Simulation summary

TASK gives ordered GeS$_{0.5}$Se$_{0.5}$ (No. 31) a hole mass (harmonic mean over directions) of 0.297 m_e. revPBE gives Al$_{4}$Ni$_{2}$CoRu (No. 166) (+1.6% biaxial strain in (0001), no Poisson relaxation) a magnetic moment of 0.16 μB/atom. r²SCAN+rVV10 predicts that PtHfS$_{2}$Se$_{2}$ (No. 6) (shear strain of +6.75% between the [010] and [100] directions) has a lowest optical phonon at the zone centre (negative if imaginary) of 67.43 cm⁻¹. DFT-PBE predicts that In2GaAlN4 (P3m1) (+1.5% biaxial strain in the (11-20) plane) has a strain normal to the (11-20) plane of -1.026 %. WC gives Li$_{4}$NCl (No. 166) (remark: doubtful) a hole mass (harmonic mean over directions) of 0.924 m_e. DFT-PBEsol gives Zn$_{4}$Hg$_{2}$Se$_{3}$Te$_{3}$ (No. 156) a formation energy of -0.38 eV/atom. DFT-PBE gives Cs2InSbBr6 (Fm-3m) (-2% biaxial strain in the (111) plane) an energy relative to the unstrained cell of 1.424 meV/atom and a mean in-plane stress, positive in tension of -0.265 GPa. DFT-PBE predicts that MgHgPtGd (No. 216) (fixed GdPtHgCd cell) has a density of states within about 0.2 eV of the Fermi level of 0.631 states/eV per atom, a mean Fermi velocity of 6.508 10⁵ m/s, a spin polarisation near the Fermi level of -6.39 % and a largest spin moment on one atom of 6.807 μB.